With LDA, we obtain for monoclinic (P21/c) ZrO2 with Si on 6.25% of the cation sites, with the dopants filling adjacent cation planes in turn, normal to the polar phase's b axis (stress-free, Zr30Si2O64 cell) (remark: not checked against measurements; the monoclinic phase is strongly distorted) a shortest edge of the pseudocubic cell of 5.071 Å, a middle edge of the pseudocubic cell of 5.108 Å and a longest edge of the pseudocubic cell of 5.290 Å.
Calculations on scandium and tantalum co-doped HfO2, antipolar orthorhombic phase (Pbca), at 3.12% and 3.12% of cation sites, respectively (0 GPa, Hf30ScTaO64 quasirandom supercell, single configuration) with r2SCAN+rVV10 (remark: not checked against measurements) yield a shortest edge of the pseudocubic cell of 4.986 Å, a middle edge of the pseudocubic cell of 5.043 Å and a longest edge of the pseudocubic cell of 5.214 Å.
Calculations on ZrO2 with the monoclinic P21/c structure, Gd acceptors on 12.5% of the cation sublattice, O-site vacancies (3.12%) providing charge compensation (lattice-matched to the polar phase's (001) plane under -2% biaxial strain, own minimum-energy orientation, cation disorder from a single Zr28Gd4O62 SQS) with r²SCAN (remark: not checked against measurements) yield a shortest edge of the pseudocubic cell of 5.019 Å, a middle edge of the pseudocubic cell of 5.203 Å and a longest edge of the pseudocubic cell of 5.439 Å.
With LDA, we obtain for vacancy-compensated Ca-doped Pca2₁ Hf0.5Zr0.5O2, Ca on 3.12% of cation sites and vacancies on 1.56% of O sites (lattice-matched to the polar phase's (001) plane under 0% biaxial strain, own minimum-energy orientation, cation disorder from a single Zr16Hf15CaO63 SQS) (remark: not checked against measurements) a shortest edge of the pseudocubic cell of 5.001 Å, a middle edge of the pseudocubic cell of 5.035 Å and a longest edge of the pseudocubic cell of 5.199 Å.
Calculations on tetragonal (P42/nmc) Hf0.5Zr0.5O2 doped with 6.25 at.% Ce (cation basis) (lattice-matched to the polar phase's (001) plane under -1% biaxial strain, own minimum-energy orientation, cation disorder from a single Hf15Zr15Ce2O64 SQS) with r2SCAN+rVV10 (remark: not checked against measurements) yield a shortest edge of the pseudocubic cell of 5.016 Å, a middle edge of the pseudocubic cell of 5.108 Å and a longest edge of the pseudocubic cell of 5.218 Å.
With r2SCAN+rVV10, we obtain for tetragonal (P42/nmc) Hf0.5Zr0.5O2 with La on 6.25% of the cation sites and compensating vacancies on 1.56% of the O sites (clamped to the polar phase's (001) plane at -3% biaxial strain, in its own lowest orientation, one quasi-random Hf15Zr15La2O63 cell) (remark: not checked against measurements; the tetragonal cell is distorted, and is tetragonal only on average) a shortest edge of the pseudocubic cell of 4.914 Å, a middle edge of the pseudocubic cell of 5.123 Å and a longest edge of the pseudocubic cell of 5.284 Å.
Calculations on HfO2 with the monoclinic P21/c structure, La acceptors on 6.25% of the cation sublattice, O-site vacancies (1.56%) providing charge compensation (lattice-matched to the polar phase's (111) plane under -3% biaxial strain, own minimum-energy orientation, cation disorder from a single Hf30La2O63 SQS) with r2SCAN+rVV10 (remark: not checked against measurements) yield a shortest edge of the pseudocubic cell of 5.087 Å, a middle edge of the pseudocubic cell of 5.116 Å and a longest edge of the pseudocubic cell of 5.272 Å.
Calculations on antipolar orthorhombic (Pbca) ZrO2 doped with 12.5 cat.% Dy, charge-compensated by oxygen vacancies on 3.12% of the O sites (0 GPa, Zr28Dy4O62 quasirandom supercell, single configuration) with LDA (remark: not checked against measurements) yield a shortest edge of the pseudocubic cell of 5.052 Å, a middle edge of the pseudocubic cell of 5.095 Å and a longest edge of the pseudocubic cell of 5.191 Å.
With GGA-PBEsol, we obtain for monoclinic (P21/c) Hf0.5Zr0.5O2 with V on 12.5% of the cation sites and compensating vacancies on 3.12% of the cation sites (stress-free, one quasi-random Zr14Hf13V4O64 cell) (remark: not checked against measurements) a shortest edge of the pseudocubic cell of 5.074 Å, a middle edge of the pseudocubic cell of 5.134 Å and a longest edge of the pseudocubic cell of 5.320 Å.
Calculations on scandium and fluorine co-doped monoclinic ZrO2 (P21/c) with cation-site and anion-site dopant fractions of 6.25% and 3.12% respectively (0 GPa, Zr30Sc2O62F2 quasirandom supercell, single configuration) with HSE (remark: not checked against measurements) yield a shortest edge of the pseudocubic cell of 5.153 Å, a middle edge of the pseudocubic cell of 5.189 Å and a longest edge of the pseudocubic cell of 5.324 Å.
Calculations on antipolar orthorhombic (Pbca) HfO2 with Al on 12.5% of the cation sites and compensating vacancies on 3.12% of the O sites (stress-free, one quasi-random Hf28Al4O62 cell) with r²SCAN (remark: not checked against measurements) yield a shortest edge of the pseudocubic cell of 4.976 Å, a middle edge of the pseudocubic cell of 5.033 Å and a longest edge of the pseudocubic cell of 5.170 Å.
Calculations on (Gd, Nb) co-doped monoclinic ZrO2 (P21/c) with 12.5% Gd and 12.5% Nb on the cation sites (0 GPa, Zr24Gd4Nb4O64 quasirandom supercell, single configuration) with LDA (remark: not checked against measurements) yield a shortest edge of the pseudocubic cell of 5.097 Å, a middle edge of the pseudocubic cell of 5.212 Å and a longest edge of the pseudocubic cell of 5.237 Å.
Calculations on ZrO2 with the monoclinic P21/c structure, Sr acceptors on 3.12% of the cation sublattice, O-site vacancies (1.56%) providing charge compensation (lattice-matched to the polar phase's (001) plane under +1% biaxial strain, own minimum-energy orientation, cation disorder from a single Zr31SrO63 SQS) with GGA-PBEsol (remark: not checked against measurements) yield a shortest edge of the pseudocubic cell of 5.106 Å, a middle edge of the pseudocubic cell of 5.261 Å and a longest edge of the pseudocubic cell of 5.319 Å.
Calculations on antipolar orthorhombic (Pbca) ZrO2 with La on 6.25% of the cation sites and compensating vacancies on 1.56% of the O sites, with the dopants filling adjacent cation planes in turn, normal to the polar phase's c axis (variable-cell relaxation to zero stress, Zr30La2O63 supercell) with r²SCAN (remark: not checked against measurements) yield a shortest edge of the pseudocubic cell of 5.080 Å, a middle edge of the pseudocubic cell of 5.135 Å and a longest edge of the pseudocubic cell of 5.291 Å.
Calculations on the tetragonal (P42/nmc) phase of ZrO2 doped with Ba on 9.38% of cation sites, with 4.69% of the O sites vacant for charge compensation (0 GPa, Zr29Ba3O61 quasirandom supercell, single configuration) with r²SCAN (remark: not checked against measurements; the tetragonal cell is distorted, and is tetragonal only on average) yield a shortest edge of the pseudocubic cell of 5.164 Å, a middle edge of the pseudocubic cell of 5.191 Å and a longest edge of the pseudocubic cell of 5.226 Å.
Calculations on the tetragonal (P42/nmc) phase of ZrO2 doped with Ga on 6.25% of cation sites, with 1.56% of the O sites vacant for charge compensation (lattice-matched to the polar phase's (001) plane under -3% biaxial strain, own minimum-energy orientation, cation disorder from a single Zr30Ga2O63 SQS) with r²SCAN (remark: not checked against measurements) yield a shortest edge of the pseudocubic cell of 4.910 Å, a middle edge of the pseudocubic cell of 5.122 Å and a longest edge of the pseudocubic cell of 5.268 Å.
Calculations on monoclinic (P21/c) ZrO2 with Ti on 12.5% of the cation sites (clamped to the polar phase's (111) plane at +2% biaxial strain, in its own lowest orientation, one quasi-random Zr28Ti4O64 cell) with r²SCAN (remark: not checked against measurements) yield a shortest edge of the pseudocubic cell of 4.951 Å, a middle edge of the pseudocubic cell of 5.147 Å and a longest edge of the pseudocubic cell of 5.310 Å.
With GGA-PBEsol, we obtain for (Al, P) co-doped monoclinic Hf0.5Zr0.5O2 (P21/c) with 9.38% Al and 9.38% P on the cation sites (0 GPa, Hf13Zr13Al3P3O64 quasirandom supercell, single configuration) (remark: not checked against measurements) a shortest edge of the pseudocubic cell of 5.052 Å, a middle edge of the pseudocubic cell of 5.143 Å and a longest edge of the pseudocubic cell of 5.325 Å.
Calculations on monoclinic (P21/c) Hf0.5Zr0.5O2 with C on 6.25% of the cation sites (stress-free, one quasi-random Hf15Zr15C2O64 cell) with HSE (remark: not checked against measurements) yield a shortest edge of the pseudocubic cell of 5.158 Å, a middle edge of the pseudocubic cell of 5.165 Å and a longest edge of the pseudocubic cell of 5.319 Å.
With LDA, we obtain for tetragonal (P42/nmc) ZrO2 with Al on 12.5% of the cation sites and compensating vacancies on 3.12% of the O sites (stress-free, one quasi-random Zr28Al4O62 cell) (remark: not checked against measurements; the tetragonal cell is distorted, and is tetragonal only on average) a shortest edge of the pseudocubic cell of 5.002 Å, a middle edge of the pseudocubic cell of 5.031 Å and a longest edge of the pseudocubic cell of 5.095 Å.
With HSE, we obtain for tetragonal (P42/nmc) ZrO2 with S on 3.12% of the anion sites (variable-cell relaxation to zero stress, Zr32O62S2 supercell) (remark: not checked against measurements; the tetragonal cell is distorted, and is tetragonal only on average) a shortest edge of the pseudocubic cell of 5.129 Å, a middle edge of the pseudocubic cell of 5.140 Å and a longest edge of the pseudocubic cell of 5.292 Å.
With r²SCAN, we obtain for monoclinic (P21/c) ZrO2 with Al on 12.5% and Si on 6.25% of cation sites and compensating vacancies on 3.12% of O sites (0 GPa, Zr26Al4Si2O62 quasirandom supercell, single configuration) (remark: not checked against measurements) a shortest edge of the pseudocubic cell of 5.100 Å, a middle edge of the pseudocubic cell of 5.104 Å and a longest edge of the pseudocubic cell of 5.355 Å.
With HSE, we obtain for P42/nmc-phase Hf0.5Zr0.5O2 with 3.12% La and 3.12% Y cation substitution, compensated by vacancies on 1.56% of the O sites (0 GPa, Hf15Zr15LaYO63 quasirandom supercell, single configuration) (remark: not checked against measurements; the tetragonal cell is distorted, and is tetragonal only on average) a shortest edge of the pseudocubic cell of 5.101 Å, a middle edge of the pseudocubic cell of 5.109 Å and a longest edge of the pseudocubic cell of 5.218 Å.
With LDA, we obtain for Si-substituted Pbca Hf0.5Zr0.5O2 (antipolar orthorhombic), Si/(all cations) = 6.25% (lattice-matched to the polar phase's (111) plane under +2% biaxial strain, own minimum-energy orientation, cation disorder from a single Hf15Zr15Si2O64 SQS) (remark: not checked against measurements) a shortest edge of the pseudocubic cell of 5.015 Å, a middle edge of the pseudocubic cell of 5.044 Å and a longest edge of the pseudocubic cell of 5.207 Å.